Computed values

pristine NiAl(110), ordered monolayer of the alcohol C8H18O (R-OH → RO* + ½ H2, R = octyl), packing density 3.46 molecules/nm², 2 per supercell
functional: rev-vdW-DF2
n(gauche) for the tail bonds: 0 per cell
number of adsorbate–surface bonds averaged over the molecules: 2.5 per molecule
mean bonding distance between oxygen in the molecule and aluminum in the surface: 1.96 angstrom
d(O_mol–Ni_surf): 2.23 angstrom

unmodified tantalum (110), ordered monolayer of the sulfonic acid C8H18O3S (R-SO3H → RSO3* + ½ H2, R = octyl), packing density 4.35 molecules/nm², 1 per supercell
functional: rev-vdW-DF2
n(gauche) for the tail bonds: 0 per cell
number of adsorbate–surface bonds averaged over the molecules: 3 per molecule
mean bonding distance between oxygen in the molecule and tantalum in the surface: 2.27 angstrom

bare tetragonal SrTiO3(001), SrO-ended, ordered monolayer of the phosphonic acid C10H6F17O3P (R-PO(OH)2 → RPO3H* + H*, R = 1H,1H,2H,2H-perfluorodecyl, H* on a surface anion), packing density 2.2 molecules/nm², 2 per supercell
functional: rev-vdW-DF2
remark: protons moved, so the layer isn't quite the equation's product; includes a rearrangement of the surface
n(gauche) for the tail bonds: 1 per cell
number of adsorbate–surface bonds averaged over the molecules: 6.5 per molecule
mean bonding distance between oxygen in the molecule and strontium in the surface: 2.67 angstrom
mean bonding distance between fluorine in the molecule and strontium in the surface: 2.94 angstrom

pristine TiN(100), ordered monolayer of the carboxylic acid C12H22O2 (R-COOH → RCOO* + ½ H2, R = undec-10-enyl), packing density 3.2 molecules/nm², 2 per supercell
functional: rev-vdW-DF2
n(gauche) for the tail bonds: 0 per cell
number of adsorbate–surface bonds averaged over the molecules: 2 per molecule
mean bonding distance between oxygen in the molecule and titanium in the surface: 2.08 angstrom

pristine AlN(10-10), ordered monolayer of the carboxylic acid C7H5F9O2 (R-COOH → RCOO* + H*, R = 1H,1H,2H,2H-perfluorohexyl, H* on a surface anion), packing density 2.59 molecules/nm², 2 per supercell
functional: rev-vdW-DF2
n(gauche) for the tail bonds: 0 per cell
number of adsorbate–surface bonds averaged over the molecules: 2 per molecule
mean bonding distance between oxygen in the molecule and aluminum in the surface: 1.88 angstrom